| Compound | Case | Method | Remark | log10 of the forward rate constant in s⁻¹ at 200 °C | log10 of the forward rate constant in s⁻¹ at 300 °C | log10 of the forward rate constant in s⁻¹ at 400 °C |
|---|---|---|---|---|---|---|
| the reaction Si2H6* → SiH3SiH2* + H* on Rh(211) precovered with 1.7 acac per nm² | 1.78 nm² cell, acac: acetylacetonate | harmonic transition-state theory on r²SCAN+rVV10//rev-vdW-DF2 | the same calculation in rev-vdW-DF2 missed its lab check on clean surfaces' barriers; it may split as it lands; only an estimate, as no saddle converged; the slab's lower magnetic state isn't used | -6.7 | -3.5 | -1.2 |